Computed values

praseodymium-doped Hf₀.₅Zr₀.₅O₂ in the polar Pca2_1 phase, Pr on 6.25% of cation sites with compensating V_O on 1.56% of O sites (σ = 0, Hf₁₅Zr₁₅Pr₂O₆₃ SQS (one configuration), monodomain, direction 1 = longest axis, direction 3 = +P defined from the fluorite structure) was studied in DFT-HSE06 (remark: not checked against measurements), where its piezoelectric tensor element e33 equals -1.38 C/m2, its piezoelectric tensor element e31 equals -1.85 C/m2, its piezoelectric tensor element e32 equals -1.63 C/m2, its piezoelectric tensor element e15 equals -0.37 C/m2 and its piezoelectric tensor element e24 equals 0.54 C/m2.
the reaction Ru(cymene)(chd)* → Ru(cyclo[CH2CHCHCHCHCH])(cymene)* + H* on Ru(10-15) precovered with 5.9 NH per nm² (1.69 nm² cell, chd: 1,3-cyclohexadiene, cymene: p-cymene) was studied in harmonic transition-state theory on rev-vdW-DF2 (remark: this method missed its lab check on clean surfaces' barriers; the layer rearranges into a higher form than its reference, and a lower one may exist; an adsorbate's ring lies on the surface, and has nearly left its metal; an adsorbed state may be short-lived; the search may have missed a lower arrangement of the layer; may be too fast, as any rise to the separated fragments isn't counted), where its log10 of the rate constant of the forward reaction in s⁻¹ at 200 °C equals 11.3, its log10 of the rate constant of the forward reaction in s⁻¹ at 300 °C equals 11.6 and its log10 of the rate constant of the forward reaction in s⁻¹ at 400 °C equals 11.9.
Within harmonic transition-state theory on optB88-vdW//rev-vdW-DF2, the reaction Si3H8* → SiH3SiH2SiH2* + H* on Si-terminated C54-TiSi2(111) precovered with 3.7 N(CH3)2 per nm² (1.36 nm² cell) (remark: the same calculation in rev-vdW-DF2 missed its lab check on clean surfaces' barriers; the surface itself rearranges; the layer rearranges into a higher form than its reference, and a lower one may exist; any barrier to entering the layer is left out) is found to have a common logarithm of the reaction probability per surface collision from the gas phase at 300 °C, layer blocking not included of -10.4.
Within r²SCAN ΔSCF, an O atom (neighbours In at 2.14 Å (which has 5 O), In at 2.15 Å (4 O), In at 2.16 Å (4 O); 1.53 Å from the defect) at an O vacancy (charge +2; the missing O was bonded to 4 In; nearest metals In at 1.7 Å, In at 2.5 Å, In at 2.7 Å, In at 2.7 Å and Zn at 3.5 Å) in amorphous In-Zn-O with In:Zn = 1:1 (remark: not checked against measurements; a learned potential made the glass; the structure isn't a minimum in HSE06; without the cell's charged background, about 0.2 eV higher per unit of positive charge) is found to have a XPS chemical shift ΔEb of the O 1s level relative to its mean in the defect-free film of 0.53 eV.
As on Si's site next to S on O's site in alpha-quartz SiO2 (P3221) (charge 0, spin 1/2, about C1 symmetry, nucleus: O with 2 Si at 1.62 Å, 2.94 Å from the atom with the most spin) was studied in DFT-HSE06, where its spin-up minus spin-down p occupation in the atom's PAW sphere equals 0.006 electrons.
the gas-phase dissociative electron attachment e⁻ + RhCp(vtms)(CO) → Rh(vtms)(CO) + Cp⁻ (vtms: vinyltrimethylsilane) was studied in r²SCAN-D4//ωB97X-D3(BJ) (remark: not checked against measurements), where its thermochemical onset at 0 K equals 1.78 eV.
one Re atom on a free-standing 1H-MoS₂ monolayer with an S tetravacancy, two adjacent sites vacant in both the top and bottom faces was studied in HSE06+rVV10 on r²SCAN+rVV10 geometries (remark: the same calculation in r2SCAN+rVV10 missed its lab check; at its deepest site the atom has taken the place of one Mo, which it pushed off), where its binding strength at the deepest site, measured from the isolated atom (positive if bound) equals 5.89 eV and its energy relative to an adatom on the pristine sheet at its deepest site equals -4.56 eV.
Within binary-encounter-Bethe (BEB) theory on G0W0 levels//ωB97X-D3(BJ), gaseous GaMe2(acac) (name: (acetylacetonato)dimethylgallium) (remark: not checked against measurements) is found to have a σ_ion (total, electron impact, 70 eV) of 25.0 Å², a σ_ion (total, electron impact, 100 eV) of 24.6 Å², a σ_ion (total, electron impact, 200 eV) of 20.1 Å², a σ_ion (total, electron impact, 500 eV) of 12.2 Å² and a σ_ion (total, electron impact, 1000 eV) of 7.54 Å².
Within HISS, a N substitutional on O in ferroelectric orthorhombic hafnia (O sublattice position coordinated by 4 Hf atoms, mean separation 2.18 Å, total spin magnetization 0 μB (charge state +5), 1 μB (charge state +4), metastable state of the +5 defect) (remark: it has rearranged away from the named sites; one charge is never the lowest (negative U); an unsure charge correction; a lower structure may be missing; such barriers missed their lab check, and real ones can be far lower) is found to have a classical thermal barrier for hole capture from the 1D configuration-coordinate model, starting charge state +4 of 0.16 eV and a Marcus barrier for hole capture in charge state +4 of 0.16 eV.
Within HSE06 ΔSCF on r²SCAN+rVV10 geometries, an O atom (bonded to H and C, and to Zn of the surface; donating an H bond to O) of intact adsorbed iPrOH on hydroxylated wurtzite ZnO(0001), with 5.6 bridging OH per nm² (coverage 0.92 per nm²) (remark: the slab has an unscreened polarization field; the slab's own field lowers the top's lines by roughly 0.2 eV against the substrate's; at best metastable, as a reacted form is lower; a bond of the surface opens) is found to have a BE(O 1s) relative to E_vac of the surface prior to adsorption (single-line experimental calibration) of 535.28 eV and a ΔBE(O 1s) vs. the substrate peak of 2.17 eV.
An O atom (neighbours Zn at 1.98 Å (which has 5 O), Zn at 2.02 Å (4 O), In at 2.11 Å (6 O), In at 2.40 Å (6 O)) in amorphous In-Zn-O with In:Zn = 5:1 (defect-free, melt-quenched sample 7, broadened by 1 eV, energy scale aligned to the experimental peak of ZnO) was studied in LAK with a full core hole on r²SCAN geometries (remark: such values missed their lab check; a learned potential made the glass), where its O K-edge absorption threshold (taken at a cross-section of 0.25 Mb) equals 531.53 eV, its O K-edge XAS centroid (528–548 eV) equals 538.31 eV, its location of the 1st of 4 maxima in the O K-edge absorption cross-section equals 534.5 eV, its energy of the 2nd of 4 maxima in the oxygen K-edge X-ray absorption spectrum equals 536.4 eV, its O K-edge photoabsorption peak location (no. 3 of 4) equals 539.5 eV and its O K-edge XAS peak position (4th of 4 peaks) equals 544.3 eV.
Within TASK, an O vacancy with added Cl near the interface of HfO2/SiO2 on Si(001) (0.1 Å into the amorphous SiO2 from interface 1, the upper (001) face of Si against SiO2) (remark: one site in one model; one charge is only metastable; the passivant doesn't stay bonded at the defect; its rebonding leaves an atom further out short of a bond; the same calculation in HSE06 missed its lab check) is found to have a trap energy ET − EV for the +1/0 transition, referenced to the Si valence band of -0.46 eV.
Within RPBE//rev-vdW-DF2, the reaction Cu(cyclo[CH2CH2CHCHCH2CHCHCH])(hfac)* → Cu(hfac)* + cyclo[CH2CH2CHCHCH2CHCHCH]* on Al/Cu-terminated η2-CuAl(001) (axes b < c < a) (hfac: hexafluoroacetylacetonate) (remark: close to its periodic image, so may depend on the cell's size; no saddle, and the path may rise further) is found to have a peak energy of the proposed reaction pathway with respect to the adsorbed reactant of 0.08 eV.
intergranular aluminum diffusion along the Σ3(112)[11̄0] symmetrical tilt boundary in fcc copper was studied in DFT-r2SCAN (remark: this method missed its lab check), where its Q = E_f + Em along [11̄0] (E_f = 0 if no defect must form) equals 1.30 eV, its Q = E_f + Em along [111̄] (E_f = 0 if no defect must form) equals 1.55 eV, its minimum activation energy over directions, referenced to bulk diffusion equals -0.58 eV and its lowest grain-boundary diffusion activation energy relative to bulk, including the segregation energy equals -0.67 eV.
InGaZnO₄:Ce (R3m, 11.1% substitution on the In site, [Ce] = 1.4×10²¹ cm⁻³) (Ga and Zn ordered into separate layers, periodic impurities in the neutral charge state, lattice vectors from r2SCAN before doping, SOC off) was studied in DFT-r2SCAN (remark: not checked against measurements; dopant states pin the Fermi level, so the carrier count is an estimate), where its cell volume times rms matrix element of the dopant potential between conduction states separated by 0.73 Å⁻¹ and lying 1.51 eV from the band edge equals 31 eV Å³.
Within r²SCAN+rVV10, the band of the antisymmetric Si-O stretch of O bonded to two Si (one mode per cell) at the reacting site after the step O-H* + SiMe3(NMe2) → O-SiMe3* + HNMe2 on Si₀.₅Ge₀.₅(100) with OH on the Si atom and H on the Ge atom of every dimer, alternating sides along the row (cell covering 1.2 square nanometres) (remark: not checked against measurements; one random arrangement of the alloy; the product may have lower forms) is found to have an out-of-plane IR intensity per cell of 190 km/mol.